Computed values

With the Boltzmann equation for a metal (r²SCAN, scaled by Ziman's formula, with PBEsol's spin-orbit correction), we obtain for PtHg (P4/mmm) a phonon-limited resistivity at 77 K from the Ziman formula (r2SCAN, including any spin-orbit correction) of 1.19 μΩ-cm.
Calculations on MgSnVO3F3 (Pca21) with DFT-HSE06 yield a calculated E_g^dir of 3.03 eV.
Calculations on the (01-12) surface of CaTiO3 (R-3) with DFT-r2SCAN yield a surface energy γ of 0.95 J m⁻².
With DFT-r2SCAN, we obtain for V3C2H (R-3m) a minimum over directions of the r2SCAN phonon-limited resistivity ρ at room temperature of 18.16 μΩ-cm, a resistivity ratio of the least conductive to the most conductive direction at the r2SCAN level of 1.25, a r2SCAN electron-phonon resistivity at 77 K in the Ziman approximation of 1.17 μΩ-cm, a r2SCAN relative temperature coefficient of the electron-phonon resistivity, d(ln ρ)/dT, at room temperature of 0.473 % per K, a r2SCAN Drude scattering time τ at room temperature of 7.4 fs and an intraband plasma energy at the r2SCAN level of 5.62 eV.
Calculations on BaZnO2 (Pbca) with r²SCAN+rVV10 yield a bulk modulus K of 84 GPa.
Calculations on Ag3TaTe4 (P-43m) (temperature: 300) with Boltzmann equation in PET-MAD, on a structure that the potential relaxed and DFT didn't yield a relative coherence contribution to the lattice thermal conductivity at room temperature (BTE, machine-learned potential) of 10.46 %, a relative weight of the four-phonon channel in the scattering of phonons that carry heat, from MLIP-based Boltzmann transport at room temperature of 44.9 %, a MLIP-BTE mean free path Λ_50 at 50% thermal conductivity accumulation at room temperature of 21.2 nm, a lattice contribution to the a-axis thermal conductivity at room temperature (MLFF + BTE) of 0.70 W/(m·K), a b-axis lattice thermal conductivity at room temperature (machine-learned interatomic potential, phonon BTE) of 0.70 W/(m·K) and a lattice thermal conductivity along the c axis at room temperature (BTE, MLIP) of 0.70 W/(m·K).
With DFT-HSE06, we obtain for Mg2AsN3 (Cmc21) a calculated E_g^dir of 4.29 eV, a calculated fundamental gap including spin–orbit effects of 4.16 eV, a density of 3.85 g/cm3 and a decomposition energy (negative if stable) of -87 meV per atom.
Calculations on KCuO2 (Pmmm) with r²SCAN+U yield a density of 3.98 g/cm3.
Calculations on CaSn4Te5 (I4/m) (temperature: 600, bands: hse06, carriers: holes, doping: 19) with AMSET without the carriers' screening of phonons (r²SCAN's bands fitted to HSE06's, with spin-orbit coupling) yield a hole mobility at 600 K (AMSET) of 141 cm²/Vs, an AMSET hole mobility along the second-best axis at 600 K of 139 cm²/Vs, a polar optical phonon (POP) fraction of intrinsic hole scattering at 600 K of 95 %, a polar optical phonon scattering rate of holes in the pure crystal at 600 K of 65.6 per ps, a μ_p from AMSET at 600 K and 10¹⁹ holes/cm³ of 137 cm²/Vs and an AMSET electrical conductivity at 600 K for a hole concentration of 10¹⁹ cm⁻³ of 219 S/cm.
Calculations on PrNdTe2 (P63mc) with r²SCAN+rVV10 yield a cell volume per atom of 32.3 Å3/atom.
Calculations on TlAuS (Pmma) with DFT-r2SCAN yield a formation enthalpy of -0.33 eV/atom.
With perturbation theory (r²SCAN+U), we obtain for CsCuO (Cmcm) (temperature: 600, bands: hse06, carriers: holes, doping: 19) an optical dielectric constant (AMSET input) of 3.5.
Calculations on Co2AlGe2 (P3m1) with r²SCAN+rVV10 yield a cell volume per atom of 13.0 Å3/atom.
With r²SCAN+rVV10, we obtain for NaSc2ZrO2N2 (R-3m) a product of bulk resistivity and electron mean free path of 25.5 10⁻¹⁶ Ω m², a resistivity times electron mean free path along the axis where the product is smallest of 17.0 10⁻¹⁶ Ω m² and a current spin polarisation (positive for majority spin) of 0.00 %.
Calculations on PbSc2S4 (Pnma) with DFT-r2SCAN yield a formation enthalpy of -1.76 eV/atom.
With DFT-r2SCAN, we obtain for LaNbO4 (P21/c) a formation enthalpy of -3.40 eV/atom.
Calculations on Cd4AsPI2 (Pc) with r²SCAN+rVV10 yield a bulk modulus K of 33 GPa.
Calculations on Cu2CdZnTe4 (Pmn21) with DFT-r2SCAN yield a formation enthalpy of -0.26 eV/atom.
Calculations on KYTe2 (R-3m) with DFT-HSE06 yield a calculated E_g^dir of 3.04 eV.
Calculations on Bi2CuO4 (P4/ncc) (temperature: 300) with Boltzmann equation in PET-MAD, on a structure that the potential relaxed and DFT didn't yield a relative coherence contribution to the lattice thermal conductivity at room temperature (BTE, machine-learned potential) of 10.00 %, a relative weight of the four-phonon channel in the scattering of phonons that carry heat, from MLIP-based Boltzmann transport at room temperature of 5.0 %, a MLIP-BTE mean free path Λ_50 at 50% thermal conductivity accumulation at room temperature of 41.2 nm, a lattice contribution to the a-axis thermal conductivity at room temperature (MLFF + BTE) of 3.45 W/(m·K), a b-axis lattice thermal conductivity at room temperature (machine-learned interatomic potential, phonon BTE) of 3.45 W/(m·K) and a lattice thermal conductivity along the c axis at room temperature (BTE, MLIP) of 3.93 W/(m·K).
With Meep, on r²SCAN with the gap of HSE06, we obtain for LiCrSb4O8 (P-4b2) (gap: HSE06, wavelength: 193, period: 100, width: 30, height: 150) an ER of the wire-grid polarizer (WGP) at 193 nm of 38.1 dB and a wire-grid transmittance T at λ = 193 nm of 26 %.
With DFT-r2SCAN, we obtain for Ba4CaSb3O12 (Im-3m) a density of 6.43 g/cm3, a decomposition energy (negative if stable) of 45 meV per atom, a cohesive energy (E_coh) of 5.06 eV/atom and a density of states at the Fermi energy of 0.10 per eV per atom.
Calculations on a (001) slab of Cu5Al9TiS20 (C2/m) with DFT-r2SCAN yield a surface energy γ of 0.66 J m⁻².
With r²SCAN+rVV10, we obtain for a (1-10) slab of Cs2TlSb7 (P-1) a VBM depth below vacuum of 3.83 eV.
With DFT-r2SCAN, we obtain for Pd3RuO8 (R-3m) a bulk modulus K of 89 GPa.
With DFT-HSE06, we obtain for Zn2PdO3 (P42/mmc) a calculated band gap of 1.30 eV.
Calculations on Be2ZnAs2 (P-421m) with r²SCANh yield a calculated E_g^dir of 1.40 eV, a density of 4.93 g/cm3 and a decomposition energy (negative if stable) of 5 meV per atom.
With DFT-r2SCAN, we obtain for a (01-18) slab of MgBe2Ti4N6 (R3m) a surface energy γ of 1.67 J m⁻².
Calculations on Pb2HfTiO6 (R3m) with DFT-HSE06 yield a calculated band gap of 3.91 eV.
Calculations on a (116) slab of TiCuAl4 (I4/mmm) with DFT-PBEsol yield a work function of 4.49 eV.
With r²SCAN+rVV10, from the Fermi surface, we obtain for Cs6PdH2 (P-3m1) a mean plasma energy ħω_p of 1.99 eV.
Calculations on HfTiB4 (Immm) with DFT-r2SCAN yield a net spin moment of 0.00 μB per atom.